Computed values

compound	case	method	remark	areal density of Zr(film)–Ru(electrode) contacts [per nm²]	length of the shortest contact between zirconium in the film and ruthenium in the electrode [angstrom]	average contact length d_avg from zirconium in the film to ruthenium in the electrode [angstrom]
a shorted capacitor of polar (Pca21) Hf0.5Zr0.5O2 (001) between O-ended RuO2(100) electrodes	8 cation planes thick, ordered alloy, rutile RuO2 strained to fit the film, abrupt single-domain model, polarization counted from cubic fluorite, with 1/2 O removed for each outermost cation at its top interface, polarized away from the top interface, at the interface that the polarization points toward	r2SCAN+rVV10	not checked against measurements; the film reconstructed here	7.6	2.93	3.20